Simulation summary

| Compound | Symmetry | Case | Functional | Remark | e²qQ/h of ²⁷Al [MHz] | ∫(ρ↑ − ρ↓) dV over the atom's Voronoi cell [electrons] |
|---|---|---|---|---|---|---|
| sapphire (aluminium oxide) | - | P incorporated on the Al sublattice (PAl), charge -3, spin 1/2, about C1 symmetry, nucleus: Al with 6 O at 1.83 to 1.98 Å, 4.49 Å from the atom with the most spin | r²SCAN on HSE06 geometries | this charge is never the stable one | -2.71 | 0.006 |
| wurtzite AlN | P63mc | N on Al's site, charge -3, spin 1/2, about C1 symmetry, nucleus: Al with 4 N at 1.83 to 1.90 Å, 3.64 Å from the atom with the most spin | DD-PBE0 on HSE06 geometries | - | -3.93 | 0.002 |